Within r²SCAN+rVV10, C13H21BrN2O (No. 2) is found to have a C 2p orbital occupancy per atom of 2.9, a normalized first moment of the occupied C 2p projected density of states about the VBM of -4.73 eV, a H 1s orbital occupancy per atom of 0.6, a normalized first moment of the occupied H 1s projected density of states about the VBM of -4.99 eV, an O 2p orbital occupancy per atom of 5.0 and a normalized first moment of the occupied O 2p projected density of states about the VBM of -3.35 eV.

Bi3AlSe6 (No. 36) was studied in r²SCAN+rVV10, where its Bi 6s orbital occupancy per atom equals 2.0, its normalized first moment of the occupied Bi 6s projected density of states about the VBM equals -10.15 eV, its Bi 6p orbital occupancy per atom equals 2.2, its Al 3p orbital occupancy per atom equals 1.7, its Se 4p orbital occupancy per atom equals 4.6 and its normalized first moment of the occupied Se 4p projected density of states about the VBM equals -2.11 eV.

La7Rh4Pd (No. 8) was studied in r2SCAN, where its La 5d orbital occupancy per atom equals 2.0, its La 5d-band center vs. E_F (occupied states) equals -2.03 eV, its La 4f orbital occupancy per atom equals 0.2, its La 4f-band center vs. E_F (occupied states) equals -2.10 eV, its Rh 4d orbital occupancy per atom equals 8.4 and its Rh 4d-band center vs. E_F (occupied states) equals -2.52 eV.

NaCo2InF8 (No. 65) was studied in r²SCAN+U, where its Co 3d orbital occupancy per atom equals 7.1, its normalized first moment of the occupied Co 3d projected density of states about the VBM equals -2.13 eV, its In 5s orbital occupancy per atom equals 0.4, its normalized first moment of the occupied In 5s projected density of states about the VBM equals -6.73 eV, its In 5p orbital occupancy per atom equals 0.5 and its normalized first moment of the occupied In 5p projected density of states about the VBM equals -5.08 eV.

Zr2NiPtCu2In2 (No. 115) was studied in r2SCAN, where its Cu 3d orbital occupancy per atom equals 9.7, its Cu 3d-band center vs. E_F (occupied states) equals -3.22 eV, its In 5s orbital occupancy per atom equals 1.2, its In 5s-band center vs. E_F (occupied states) equals -6.64 eV, its In 5p orbital occupancy per atom equals 2.7 and its In 5p-band center vs. E_F (occupied states) equals -3.18 eV.

Zn4MnTe5 (No. 82) was studied in r²SCAN+rVV10, where its Te 5p orbital occupancy per atom equals 5.0 and its normalized first moment of the occupied Te 5p projected density of states about the VBM equals -2.40 eV.

Within r2SCAN, ScNi9Zn2 (No. 123) is found to have a Sc 3d orbital occupancy per atom of 2.1, a Sc 3d-band center vs. E_F (occupied states) of -2.53 eV, a Ni 3d orbital occupancy per atom of 8.9, a Ni 3d-band center vs. E_F (occupied states) of -1.87 eV, a Zn 3d orbital occupancy per atom of 10 and a Zn 3d-band center vs. E_F (occupied states) of -7.20 eV.

C15 CaPt2 (No. 227) was studied in r2SCAN, where its Pt 5d orbital occupancy per atom equals 9.2 and its Pt 5d-band center vs. E_F (occupied states) equals -3.43 eV.

Within r2SCAN, ordered In0.5Al0.5P (No. 115) is found to have an In 5s orbital occupancy per atom of 1.0, a normalized first moment of the occupied In 5s projected density of states about the VBM of -5.90 eV, an In 5p orbital occupancy per atom of 1.7, an Al 3p orbital occupancy per atom of 1.7, a P 3p orbital occupancy per atom of 3.9 and a normalized first moment of the occupied P 3p projected density of states about the VBM of -2.57 eV.

Within r2SCAN, Ag5Au2Zn5 (No. 12) is found to have an Ag 4d orbital occupancy per atom of 9.9, an Ag 4d-band center vs. E_F (occupied states) of -5.12 eV, an Au 5d orbital occupancy per atom of 9.8, an Au 5d-band center vs. E_F (occupied states) of -4.93 eV, a Zn 3d orbital occupancy per atom of 10 and a Zn 3d-band center vs. E_F (occupied states) of -7.78 eV.

Within r2SCAN, Ni9GaAs2 (P4/mmm) is found to have an As 4s orbital occupancy per atom of 1.7, an As 4s-band center vs. E_F (occupied states) of -12.84 eV, an As 4p orbital occupancy per atom of 3.7 and an As 4p-band center vs. E_F (occupied states) of -5.99 eV.

Y2MnSn2 (No. 12) was studied in r2SCAN, where its Sn 5p orbital occupancy per atom equals 3.2 and its Sn 5p-band center vs. E_F (occupied states) equals -2.72 eV.

Within r²SCAN+rVV10, Ca3BiAs (No. 59) is found to have an As 4p orbital occupancy per atom of 5.0 and a normalized first moment of the occupied As 4p projected density of states about the VBM of -1.74 eV.

Within r2SCAN, ZrPd3Au4 (No. 71) is found to have a Zr 4d orbital occupancy per atom of 2.8, a Zr 4d-band center vs. E_F (occupied states) of -3.43 eV, a Pd 4d orbital occupancy per atom of 9.3, a Pd 4d-band center vs. E_F (occupied states) of -3.02 eV, an Au 5d orbital occupancy per atom of 9.7 and an Au 5d-band center vs. E_F (occupied states) of -4.43 eV.

Within r²SCAN+U, SrMnNpO5 (No. 2) is found to have an O 2p orbital occupancy per atom of 4.8 and a normalized first moment of the occupied O 2p projected density of states about the VBM of -3.27 eV.

Within r2SCAN, Cu4AgZn2 (No. 71) is found to have a Cu 3d orbital occupancy per atom of 9.8, a Cu 3d-band center vs. E_F (occupied states) of -3.06 eV, an Ag 4d orbital occupancy per atom of 9.9, an Ag 4d-band center vs. E_F (occupied states) of -5.15 eV, a Zn 3d orbital occupancy per atom of 10 and a Zn 3d-band center vs. E_F (occupied states) of -7.60 eV.